Simulation summary

| Compound | Space group | Case | Functional | Remark | Energy of substitution [eV] |
|---|---|---|---|---|---|
| HfTiInAl | P4mm | Nb substituting for Hf, 1 in 8 | PET-OMat-S (machine-learned potential) | - | 0.09 |
| n = 2 Ruddlesden–Popper Sr$_3$Ti$_2$O$_7$ | - | substitutional Au impurity at the Ti site, 1 in 8 | optB88-vdW | doubtful: it includes the strain energy of another functional's geometry | 11.70 |
| Ba2GaTe4 | P21/m | P substituting for Te (site 2 of 3), 1 in 16 | PET-OMat-S (machine-learned potential) | doubtful: the cells may differ in a second way, such as a distortion that only some of them made, so their differences needn't come from the stated change | 1.56 |
| Y$_2$VO$_5$ | #15 | substitutional S impurity at the O site (site 2 of 5), 1 in 20 | DFT-r2SCAN | - | 2.93 |
| SrSnS$_2$ | #26 | substitutional O impurity at the S site (next to 4 Sn and 2 Sr), 1 in 16 | rMS-RPBEl | doubtful: it includes the strain energy of another functional's geometry | -0.81 |
| MgNiP | P4/nmm | Al substituting for Mg, 1 in 16 | DFT-HSE06 | - | 0.30 |
| Cr6GaGe | Pm-3 | Zn substituting for Ga, 1 in 4 | DFT-PBEsol | - | 0.81 |
| La$_2$AuGe | #123 | substitutional Cu impurity at the Au site, 1 in 8 | DFT-HSE06 | - | 1.27 |
| Mg$_{12}$In$_3$Ga | #123 | substitutional Zn impurity at the Mg site (site 4 of 5), 1 in 48 | DFT-r2SCAN | - | 0.22 |
| Fe5Al8 | I-43m | Au substituting for Al (12-fold site), 1 in 16 | DFT-HSE06 | doubtful: it includes the strain energy of another functional's geometry | -0.24 |
| PtS | P42/mmc | Be substituting for Pt, 1 in 16 | optB88-vdW | doubtful: it includes the strain energy of another functional's geometry | -0.39 |
| La$_2$PdZn | #11 | substitutional Mg impurity at the Zn site, 1 in 8 | r2SCAN+SOC | doubtful: it includes the strain energy of another functional's geometry | 0.81 |
| In$_4$NPAs$_2$ | #6 | substitutional O impurity at the P site, 1 in 4 | DFT-HSE06 | doubtful: it includes the strain energy of another functional's geometry | -1.44 |
| W2Mo4C5Si | P3m1 | Ga substituting for Si, 1 in 4 | DFT-PBEsol | - | 0.22 |
| C15 TaV2 | Fd-3m | Ti substituting for V, 1 in 16 | MS-PBEl | doubtful: it includes the strain energy of another functional's geometry | 0.77 |
| stannite-type Cu₂HgSnTe₄ | - | Ag atom occupying a Cu lattice site, 1 in 8 | DFT-r2SCAN | - | 0.07 |
| W$_3$S$_4$Te$_2$ | #8 | substitutional vanadium impurity at the W site (next to 5 S and 1 Te), 1 in 9 | rVV10 | - | -0.45 |
| EuBrI | #62 | substitutional Cl impurity at the Br site, 1 in 8 | DFT-r2SCAN | - | -0.45 |
| TlCuHfS$_3$ | #63 | substitutional P impurity at the S site (3-fold site), 1 in 18 | DFT-HSE06 | doubtful: it includes the strain energy of another functional's geometry | 2.62 |
| Cu$_2$SiTe$_3$ | #9 | substitutional As impurity at the Te site (site 3 of 3), 1 in 18 | DFT-HSE06 | - | 0.97 |
| Hf5Si4 | P41212 | Ta substituting for Hf (6-fold site), 1 in 20 | DFT-r2SCAN | - | 0.06 |
| UNi$_2$ | #194 | substitutional La impurity at the U site, 1 in 12 | DFT-PBEsol | doubtful | 0.39 |
| Cu | #12 | substitutional Pt atom (site 1 of 2), 1 in 27 | r2SCAN+rVV10 | doubtful: it includes the strain energy of another functional's geometry | -0.60 |
| TiAu$_2$Cu | #123 | substitutional Pd impurity at the Au site, 1 in 16 | DFT-r2SCAN | - | -0.21 |
| MnBiAsO$_5$ | #2 | substitutional Ni impurity at the Mn site, 1 in 4 | SCAN+rVV10 | doubtful: it includes the strain energy of another functional's geometry | 1.40 |
| Ba$_2$ScAgO$_4$ | #123 | substitutional Ti impurity at the Sc site, 1 in 4 | DFT-PBEsol | - | 0.80 |
| Ba$_2$Sr$_2$Sb$_2$O | #139 | substitutional Si impurity at the Sb site, 1 in 10 | DFT-PBEsol | doubtful | 2.50 |
| β-Bi$_2$Ti$_4$O$_{11}$ | - | substitutional vanadium impurity at the Ti site (site 2 of 2), 1 in 8 | MS-PBEl | doubtful: it includes the strain energy of another functional's geometry | 2.20 |
| NbNi$_2$Al | #194 | substitutional Ga impurity at the Al site, 1 in 8 | DFT-PBEsol | - | 0.22 |
| Nb10Ga6C | P-31m | Si substituting for Ga, 1 in 12 | DFT-HSE06 | - | -1.08 |
| CaSc$_2$Pt$_3$ | #123 | substitutional Sr impurity at the Ca site, 1 in 4 | r2SCAN+SOC | doubtful: it includes the strain energy of another functional's geometry | 0.48 |
| CrRuIr$_6$ | #123 | substitutional Co impurity at the Ru site, 1 in 4 | SevenNet-l3i5 (machine-learned potential) | - | 0.14 |